First-principles data

ωB97M-V/SMD//B3LYP-D4 predicts that the aqueous cleavage of the Si-Si bond of SiH2(OH)-SiH2CH3 (a cluster model of carbon-doped silicon) by HF2⁻ (3 further explicit waters, etchant at 1 mol/L, associative path) (remark: this method missed its lab check) has a free energy of the pre-reaction complex with respect to the isolated reactants at 25 °C of 19.8 kJ mol⁻¹, a Gibbs free energy of the first transition state (Si-F bond formation) relative to the separated reactants at 25 °C of 59.8 kJ mol⁻¹, a Gibbs energy of the addition intermediate at 25 °C measured from the isolated reactants of 33.1 kJ mol⁻¹, a TS2 free energy relative to the sum of the isolated reactants (Si-Si breaking, transfer of 2 H, T = 25 °C) of 89.5 kJ mol⁻¹ and a free energy of the product complex with respect to the isolated reactants at 25 °C of -116.3 kJ mol⁻¹.
r²SCAN-D4/SMD//B3LYP-D4 gives Si–O scission in SiO₂ by F⁻(aq) with NH₄⁺(aq) (cluster model: Si(OH)₂F-OSi(OH)₃) (3 further explicit waters, etchant at 1 mol/L, its parts already together, associative path) (remark: this method missed its lab check) a free energy of the pre-reaction complex with respect to the isolated reactants at 25 °C of -18.2 kJ mol⁻¹, a Gibbs free energy of the first transition state (Si-F bond formation) relative to the separated reactants at 25 °C of 11.2 kJ mol⁻¹, a Gibbs energy of the addition intermediate at 25 °C measured from the isolated reactants of -10.5 kJ mol⁻¹, a ΔG of TS2 vs. separated reactants (Si–O cleavage, 25 °C) of 39.6 kJ mol⁻¹ and a free energy of the product complex with respect to the isolated reactants at 25 °C of 1.7 kJ mol⁻¹.
ωB97M-V/C-PCM//B3LYP-D4 gives the aqueous TiF₃-OTi(OH)₃ + HF + H₃O⁺ reaction (Ti–O cleavage, TiO₂ cluster model) (3 further explicit waters, etchant at 1 mol/L, its parts already together, a path on which the metal first binds the new group) (remark: this method missed its lab check; includes the metal's uptake of water; the metal may hold too few waters; forms with a further bridge, which can be much lower, were left out) a free energy of the pre-reaction complex with respect to the isolated reactants at 25 °C of -46.0 kJ mol⁻¹, a G_rel of the Ti–F bond-forming, H-transfer transition state TS1 (25 °C, zero at separated reactants) of -38.0 kJ mol⁻¹, a ΔG(INT) relative to isolated reactants (bond unbroken, new metal-bound group other than H₂O, T = 25 °C) of -87.5 kJ mol⁻¹, a ΔG of TS2 vs. separated reactants (Ti–O cleavage, 25 °C) of -43.2 kJ mol⁻¹ and a free energy of the product complex with respect to the isolated reactants at 25 °C of -54.4 kJ mol⁻¹.
r²SCAN-D4/SMD//B3LYP-D4 predicts that the aqueous cleavage of the Si-N bond of Si(OH)3-NHCH3 (a cluster model of SiCN) by OH⁻ (3 further explicit waters, etchant at 1 mol/L, associative path) (remark: this method missed its lab check) has a free energy of the pre-reaction complex with respect to the isolated reactants at 25 °C of -12.4 kJ mol⁻¹, a G_rel of the Si–O bond-forming, H-transfer transition state TS1 (25 °C, zero at separated reactants) of 39.5 kJ mol⁻¹, a Gibbs free energy at 25 °C of adduct intermediate Int1 referenced to the infinitely separated reactants of 22.2 kJ mol⁻¹, a Gibbs free energy of the second transition state (H transfer) relative to the separated reactants at 25 °C of 19.8 kJ mol⁻¹, a ΔG of the second intermediate vs. separated reactants (adduct, 25 °C) of -4.2 kJ mol⁻¹ and a free energy of adduct intermediate IM3 with respect to the isolated reactants at 25 °C of -19.4 kJ mol⁻¹.
ωB97M-V/SMD//B3LYP-D4 gives the rupture of the Si–N linkage of the Si(OH)₂-NH moiety in a ring-shaped silicon nitride model cluster, Si(OH)₂NH(SiH₂NH), by the OH⁻ ion in water (3 further explicit waters, etchant at 1 mol/L, associative path) (remark: this method missed its lab check) a free energy of the pre-reaction complex with respect to the isolated reactants at 25 °C of -0.7 kJ mol⁻¹, a Gibbs free energy of the first transition state (Si-O bond formation) relative to the separated reactants at 25 °C of 41.2 kJ mol⁻¹, a Gibbs energy of the addition intermediate at 25 °C measured from the isolated reactants of -4.3 kJ mol⁻¹ and a free energy of the product complex with respect to the isolated reactants at 25 °C of -107.5 kJ mol⁻¹.
ωB97M-V/SMD//B3LYP-D4 gives the reaction of Si(OH)₃-NH₂ (SiN cluster model) with liquid water to break the Si-N bond (1 further explicit water, in pure water, associative path) (remark: this method missed its lab check) a free energy of the pre-reaction complex with respect to the isolated reactants at 25 °C of 13.6 kJ mol⁻¹, a Gibbs activation energy ΔG‡ of TS1 measured from the separate reactants (2 H transfers with formation of the Si-O bond, 25 °C) of 67.7 kJ mol⁻¹, a Gibbs energy of the addition intermediate at 25 °C measured from the isolated reactants of -6.4 kJ mol⁻¹, a ΔG of TS2 vs. separated reactants (Si–N cleavage, 25 °C) of 1.3 kJ mol⁻¹ and a free energy of the product complex with respect to the isolated reactants at 25 °C of -35.0 kJ mol⁻¹.
ωB97M-V/C-PCM//B3LYP-D4 predicts that the reaction of OH⁻ with Ge(OSiH₃)₂(SiH₃)-SiH₃ in water, breaking the Ge–Si bond (cluster model of native-oxide-covered SiGe) (3 further explicit waters, etchant at 1 mol/L, associative path) (remark: this method missed its lab check) has a free energy of the pre-reaction complex with respect to the isolated reactants at 25 °C of 26.9 kJ mol⁻¹, a G_rel of the Ge–O bond-forming, H-transfer transition state TS1 (25 °C, zero at separated reactants) of 28.2 kJ mol⁻¹, a Gibbs free energy at 25 °C of adduct intermediate Int1 referenced to the infinitely separated reactants of -8.8 kJ mol⁻¹, a ΔG(IM2) relative to isolated reactants (bond cleaved, new group on central atom, T = 25 °C) of 62.7 kJ mol⁻¹, a ΔG‡ for H transfer via TS3 measured from the separated reactants at 25 °C of 65.3 kJ mol⁻¹ and a free energy of the product complex with respect to the isolated reactants at 25 °C of -23.9 kJ mol⁻¹.
PBE0-D3(BJ)/SMD//B3LYP-D4 predicts that the aqueous cleavage of the Ti-O bond of Ti(OH)3-OSi(OH)3 (a cluster model of a silicate of Ti) by F⁻ (3 further explicit waters, etchant at 1 mol/L, a path on which the metal first binds the new group) (remark: this method missed its lab check; includes the metal's uptake of water; the metal may hold too few waters; forms with a further bridge, which can be much lower, were left out) has a free energy of the pre-reaction complex with respect to the isolated reactants at 25 °C of -9.6 kJ mol⁻¹, a Gibbs free energy of the first transition state (Ti-F bond formation) relative to the separated reactants at 25 °C of 9.0 kJ mol⁻¹, a ΔG(INT1) at 25 °C relative to separated reactants (scissile bond intact, incoming non-water ligand coordinated to the metal) of -31.4 kJ mol⁻¹, a free energy of the second transition state (2 hydrogen transfers) with respect to the isolated reactants at 25 °C of 15.1 kJ mol⁻¹, a ΔG(IM2) relative to isolated reactants (bond unbroken, new metal-bound group other than H₂O, T = 25 °C) of 3.1 kJ mol⁻¹ and a Gibbs energy ΔG of the Ti–O bond-breaking transition state TS3 at 25 °C referenced to infinitely separated reactants of 8.4 kJ mol⁻¹.
ωB97M-V/SMD//B3LYP-D4 predicts that the cleavage of the Sn–O bond in the tin-oxo resist model cluster Sn(OH)₃-OSn(OH)₂CH₃ by aqueous HF (3 further explicit waters, etchant at 1 mol/L, a path on which the metal first binds the new group) (remark: this method missed its lab check; includes the metal's uptake of water; the metal may hold too few waters; forms with a further bridge, which can be much lower, were left out) has a free energy of the pre-reaction complex with respect to the isolated reactants at 25 °C of -18.0 kJ mol⁻¹, a Gibbs free energy of the first transition state (Sn-F bond formation) relative to the separated reactants at 25 °C of -4.4 kJ mol⁻¹, a ΔG(INT1) at 25 °C relative to separated reactants (scissile bond intact, incoming non-water ligand coordinated to the metal) of -66.6 kJ mol⁻¹, a Gibbs free energy of the second transition state (H transfer) relative to the separated reactants at 25 °C of -35.1 kJ mol⁻¹, a ΔG(IM2) relative to isolated reactants (bond unbroken, new metal-bound group other than H₂O, T = 25 °C) of -76.4 kJ mol⁻¹ and a free energy of the product complex with respect to the isolated reactants at 25 °C of -38.3 kJ mol⁻¹.
PBE0-D3(BJ)/SMD//B3LYP-D4 gives the aqueous MoO₂(OH)-OMoO₂OH + H₃PO₄ reaction (Mo–O cleavage, MoO₃ cluster model) (3 further explicit waters, etchant at 1 mol/L, a path on which the metal first binds the new group) (remark: this method missed its lab check; includes the metal's uptake of water; the metal may hold too few waters; forms with a further bridge, which can be much lower, were left out) a free energy of the pre-reaction complex with respect to the isolated reactants at 25 °C of -17.6 kJ mol⁻¹, a Gibbs free energy of the first transition state (Mo-O bond formation) relative to the separated reactants at 25 °C of 2.1 kJ mol⁻¹, a ΔG(INT) relative to isolated reactants (bond unbroken, new metal-bound group other than H₂O, T = 25 °C) of -6.0 kJ mol⁻¹, a ΔG of TS2 vs. separated reactants (Mo–O cleavage, 25 °C) of 10.8 kJ mol⁻¹ and a free energy of the product complex with respect to the isolated reactants at 25 °C of -3.1 kJ mol⁻¹.
ωB97M-V/SMD//B3LYP-D4 predicts that Ge–O bond cleavage by aqueous F⁻ in Ge(OH)₃-OSiH₃ (a cluster model of SiGe oxide) (3 further explicit waters, etchant at 1 mol/L, associative path) (remark: this method missed its lab check) has a free energy of the pre-reaction complex with respect to the isolated reactants at 25 °C of 13.7 kJ mol⁻¹, a Gibbs free energy of the first transition state (Ge-F bond formation) relative to the separated reactants at 25 °C of 17.6 kJ mol⁻¹, a Gibbs energy of the addition intermediate at 25 °C measured from the isolated reactants of 4.1 kJ mol⁻¹, a ΔG of TS2 vs. separated reactants (Ge–O cleavage, 25 °C) of 54.3 kJ mol⁻¹ and a free energy of the product complex with respect to the isolated reactants at 25 °C of 16.7 kJ mol⁻¹.
ωB97M-V/SMD//B3LYP-D4 gives the aqueous cleavage of the Sn-O bond of Sn(CH3)(OH)2-OSn(OH)2CH3 (a cluster model of a tin-oxo resist) by two HF (3 further explicit waters, etchant at 1 mol/L, its parts already together, a path on which the metal first binds the new group) (remark: this method missed its lab check; includes the metal's uptake of water; the metal may hold too few waters; forms with a further bridge, which can be much lower, were left out) a free energy of the pre-reaction complex with respect to the isolated reactants at 25 °C of -27.4 kJ mol⁻¹, a Gibbs free energy of the first transition state (Sn-F bond formation) relative to the separated reactants at 25 °C of 6.8 kJ mol⁻¹, a ΔG(INT1) at 25 °C relative to separated reactants (scissile bond intact, incoming non-water ligand coordinated to the metal) of -23.6 kJ mol⁻¹, a ΔG(IM2) relative to isolated reactants (bond unbroken, new metal-bound group other than H₂O, T = 25 °C) of -48.0 kJ mol⁻¹, a relative Gibbs energy of IM3 (bond unbroken, new non-aqua ligand on the metal center, separated reactants = 0, 25 °C) of -73.0 kJ mol⁻¹ and a Gibbs energy ΔG of the 3-fold H-transfer transition state TS4 referenced to the separate reactants at 25 °C of -41.6 kJ mol⁻¹.
r²SCAN-D4/SMD//B3LYP-D4 gives the aqueous cleavage of the Si-O bond of Si(OSiH3)2(OH)-OSiH3 (a cluster model of SiO2) by water (helped by H3PO4) (3 further explicit waters, etchant at 1 mol/L, associative path) (remark: this method missed its lab check) a free energy of the pre-reaction complex with respect to the isolated reactants at 25 °C of 25.6 kJ mol⁻¹, a Gibbs free energy of the first transition state (Si-O bond formation) relative to the separated reactants at 25 °C of 54.7 kJ mol⁻¹, a Gibbs energy of the addition intermediate at 25 °C measured from the isolated reactants of 53.0 kJ mol⁻¹, a Gibbs free energy of TS2 (Si–O bond cleavage with 2 H transfers) relative to the separated reactants at 25 °C of 57.1 kJ mol⁻¹ and a free energy of the product complex with respect to the isolated reactants at 25 °C of 17.5 kJ mol⁻¹.
ωB97M-V/SMD//B3LYP-D4 gives the aqueous cleavage of the Ga-O bond of Ga(OH)2(H2O)-OSn(OH)3 (a cluster model of an oxide of In, Ga, Zn or Sn, such as IGZO or ITO) by HF2⁻ (3 further explicit waters, etchant at 1 mol/L, a path on which the metal first binds the new group) (remark: this method missed its lab check; includes the metal's uptake of water; the metal may hold too few waters; forms with a further bridge, which can be much lower, were left out) a free energy of the pre-reaction complex with respect to the isolated reactants at 25 °C of -65.1 kJ mol⁻¹, a G_rel of the Ga–F bond-forming, H-transfer transition state TS1 (25 °C, zero at separated reactants) of -57.5 kJ mol⁻¹, a ΔG(INT) relative to isolated reactants (bond unbroken, new metal-bound group other than H₂O, T = 25 °C) of -80.9 kJ mol⁻¹, a ΔG of TS2 vs. separated reactants (Ga–O cleavage, 25 °C) of -61.5 kJ mol⁻¹ and a free energy of the product complex with respect to the isolated reactants at 25 °C of -91.2 kJ mol⁻¹.
ωB97M-V/C-PCM//B3LYP-D4 predicts that the aqueous cleavage of the B-N bond of B(OH)2-NHB(NH2)2 (a cluster model of boron nitride) by HF2⁻ (3 further explicit waters, etchant at 1 mol/L, associative path) (remark: this method missed its lab check) has a free energy of the pre-reaction complex with respect to the isolated reactants at 25 °C of 45.2 kJ mol⁻¹, a Gibbs free energy of the first transition state (B-F bond formation) relative to the separated reactants at 25 °C of 74.3 kJ mol⁻¹, a Gibbs free energy at 25 °C of adduct intermediate Int1 referenced to the infinitely separated reactants of 47.4 kJ mol⁻¹, a free energy of the second transition state (2 hydrogen transfers) with respect to the isolated reactants at 25 °C of 60.9 kJ mol⁻¹, a ΔG of the second intermediate vs. separated reactants (adduct, 25 °C) of 16.8 kJ mol⁻¹ and a Gibbs energy ΔG of the B–N bond-breaking transition state TS3 at 25 °C referenced to infinitely separated reactants of 25.8 kJ mol⁻¹.
LC-ωPBE-D3(BJ)/SMD//B3LYP-D4 predicts that the breaking of the Si-N bond by F⁻(aq) in silicon nitride modeled as the cluster Si(NHSiH₃)₂F-NHSiH₃ (3 further explicit waters, etchant at 1 mol/L, associative path) (remark: this method missed its lab check) has a free energy of the pre-reaction complex with respect to the isolated reactants at 25 °C of 27.6 kJ mol⁻¹, a G_rel of the Si–O bond-forming, H-transfer transition state TS1 (25 °C, zero at separated reactants) of 73.7 kJ mol⁻¹, a Gibbs free energy at 25 °C of adduct intermediate Int1 referenced to the infinitely separated reactants of 46.1 kJ mol⁻¹, a free energy of the second transition state (2 hydrogen transfers) with respect to the isolated reactants at 25 °C of 74.3 kJ mol⁻¹, a ΔG of the second intermediate vs. separated reactants (adduct, 25 °C) of 37.0 kJ mol⁻¹ and a ΔG‡ for Si-F bond formation via TS3 measured from the separated reactants at 25 °C of 88.9 kJ mol⁻¹.
DLPNO-CCSD(T)/CBS//B3LYP-D4 plus ωB97M-V/SMD solvation predicts that the aqueous reaction of water with the GaP model cluster Ga(OH)₂(H₂O)-PH₂ that breaks the Ga–P bond (no further explicit waters, etchant at 1 mol/L, hydrolysis) (remark: this method missed its lab check; includes the metal's uptake of water; the metal may hold too few waters) has a free energy of the pre-reaction complex with respect to the isolated reactants at 25 °C of 7.8 kJ mol⁻¹, a Gibbs energy of the first transition state relative to the separated reactants (2 H transfers, 25 °C) of 92.4 kJ/mol, a free energy ΔG of the uncleaved intermediate (no group other than water added to the metal) measured from the separate reactants at 25 °C of 17.2 kJ mol⁻¹ and a free energy of the product complex with respect to the isolated reactants at 25 °C of 7.1 kJ mol⁻¹.
PBE0-D3(BJ)/SMD//B3LYP-D4 gives the breaking of the Si-N bond by F⁻(aq) in silicon nitride modeled as the cluster Si(OH)F₂-NHSiH₃ (3 further explicit waters, etchant at 1 mol/L, associative path) (remark: this method missed its lab check) a free energy of the pre-reaction complex with respect to the isolated reactants at 25 °C of 8.7 kJ mol⁻¹, a Gibbs activation energy ΔG‡ of TS1 measured from the separate reactants (2 H transfers with formation of the Si-O bond, 25 °C) of 38.8 kJ mol⁻¹, a Gibbs free energy at 25 °C of adduct intermediate Int1 referenced to the infinitely separated reactants of 18.2 kJ mol⁻¹, a free energy of the second transition state (2 hydrogen transfers) with respect to the isolated reactants at 25 °C of 32.0 kJ mol⁻¹, a ΔG of the second intermediate vs. separated reactants (adduct, 25 °C) of 5.2 kJ mol⁻¹ and a ΔG‡ for Si-F bond formation via TS3 measured from the separated reactants at 25 °C of 49.8 kJ mol⁻¹.
PBE0-D3(BJ)/SMD//B3LYP-D4 predicts that F⁻-mediated splitting of Si(OSiH₃)(OH)₂-OSiH₃ (SiO₂ model cluster) at its Si–O bond under aqueous conditions (3 further explicit waters, etchant at 1 mol/L, associative path) (remark: this method missed its lab check) has a free energy of the pre-reaction complex with respect to the isolated reactants at 25 °C of 14.5 kJ mol⁻¹, a Gibbs free energy of the first transition state (Si-F bond formation) relative to the separated reactants at 25 °C of 43.5 kJ mol⁻¹, a Gibbs energy of the addition intermediate at 25 °C measured from the isolated reactants of 32.8 kJ mol⁻¹, a ΔG of TS2 vs. separated reactants (Si–O cleavage, 25 °C) of 67.0 kJ mol⁻¹ and a free energy of the product complex with respect to the isolated reactants at 25 °C of 30.3 kJ mol⁻¹.
r²SCAN-D4/SMD//B3LYP-D4 gives the aqueous Ga(OH)₂(H₂O)-AsH₂ + H₂SO₄ reaction (Ga–As cleavage, GaAs cluster model) (3 further explicit waters, etchant at 1 mol/L, its parts already together, a path on which the metal first binds the new group) (remark: this method missed its lab check; includes the metal's uptake of water; the metal may hold too few waters) a free energy of the pre-reaction complex with respect to the isolated reactants at 25 °C of -42.9 kJ mol⁻¹, a Gibbs free energy of the first transition state (H transfer) relative to the separated reactants at 25 °C of 7.8 kJ mol⁻¹, a Gibbs energy of the first intermediate relative to the separated reactants (with the bond whole and no new group other than water on the metal, 25 °C) of -12.4 kJ/mol, a Gibbs free energy of TS2 (Ga–O bond formation) relative to the separated reactants at 25 °C of -3.5 kJ mol⁻¹, a ΔG(IM2) relative to isolated reactants (bond unbroken, new metal-bound group other than H₂O, T = 25 °C) of -34.7 kJ mol⁻¹ and a Gibbs energy ΔG of the Ga–As bond-breaking transition state TS3 at 25 °C referenced to infinitely separated reactants of -26.2 kJ mol⁻¹.
ωB97M-V/C-PCM//B3LYP-D4 gives aqueous Si–Si bond cleavage in Si(SiH₃)₂(OH)-SiH₃ (a cluster model of silicon) by H2O with the assistance of NH₃ (3 further explicit waters, etchant at 1 mol/L, associative path) (remark: this method missed its lab check) a free energy of the pre-reaction complex with respect to the isolated reactants at 25 °C of 22.0 kJ mol⁻¹, a G_rel of the Si–O bond-forming, H-transfer transition state TS1 (25 °C, zero at separated reactants) of 67.4 kJ mol⁻¹, a Gibbs free energy at 25 °C of adduct intermediate Int1 referenced to the infinitely separated reactants of 53.1 kJ mol⁻¹, a ΔG(IM2) relative to isolated reactants (bond cleaved, new group on central atom, T = 25 °C) of 41.3 kJ mol⁻¹, a ΔG‡ for H transfer via TS3 measured from the separated reactants at 25 °C of 44.0 kJ mol⁻¹ and a free energy of the product complex with respect to the isolated reactants at 25 °C of -61.0 kJ mol⁻¹.
r²SCAN-D4/SMD//B3LYP-D4 predicts that Si–Si bond cleavage in the silicon cluster model Si(SiH₃)₂(OH)-SiH₃ by HF and acetic acid in aqueous solution (3 further explicit waters, etchant at 1 mol/L, its parts already together, associative path) (remark: this method missed its lab check) has a free energy of the pre-reaction complex with respect to the isolated reactants at 25 °C of 17.2 kJ mol⁻¹, a Gibbs free energy of the first transition state (Si-F bond formation) relative to the separated reactants at 25 °C of 63.6 kJ mol⁻¹, a Gibbs energy of the addition intermediate at 25 °C measured from the isolated reactants of 53.0 kJ mol⁻¹, a free energy of the second transition state (Si–Si bond breaking with hydrogen transfer) with respect to the isolated reactants at 25 °C of 87.6 kJ mol⁻¹ and a free energy of the product complex with respect to the isolated reactants at 25 °C of -71.8 kJ mol⁻¹.
DLPNO-CCSD(T)/CBS//B3LYP-D4 plus ωB97M-V/SMD solvation gives Si–Cl cleavage of SiCl₂(OH)-Cl by F⁻ (in water) (3 further explicit waters, etchant at 1 mol/L, associative path) (remark: this method missed its lab check) a free energy of the pre-reaction complex with respect to the isolated reactants at 25 °C of 7.4 kJ mol⁻¹, a Gibbs free energy of the first transition state (Si-F bond formation) relative to the separated reactants at 25 °C of 39.8 kJ mol⁻¹, a Gibbs energy of the addition intermediate at 25 °C measured from the isolated reactants of -32.1 kJ mol⁻¹, a ΔG of TS2 vs. separated reactants (Si–Cl cleavage, 25 °C) of -27.7 kJ mol⁻¹ and a free energy of the product complex with respect to the isolated reactants at 25 °C of -56.4 kJ mol⁻¹.
ωB97M-V/C-PCM//B3LYP-D4 gives aqueous Ge-O scission with OH⁻ as the etching species (GeCl₃-OGeH₃ cluster for GeO₂) (3 further explicit waters, etchant at 1 mol/L, associative path) (remark: this method missed its lab check) a free energy of the pre-reaction complex with respect to the isolated reactants at 25 °C of 45.1 kJ mol⁻¹, a G_rel of the Ge–O bond-forming, H-transfer transition state TS1 (25 °C, zero at separated reactants) of 40.6 kJ mol⁻¹, a Gibbs free energy at 25 °C of adduct intermediate Int1 referenced to the infinitely separated reactants of -77.6 kJ mol⁻¹, a Gibbs free energy of TS2 (Ge–O bond formation) relative to the separated reactants at 25 °C of -58.1 kJ mol⁻¹, a ΔG of the second intermediate vs. separated reactants (adduct, 25 °C) of -71.9 kJ mol⁻¹ and a G(TS3, 2 H transfers) − ΣG(isolated reactants) at 25 °C of -42.6 kJ mol⁻¹.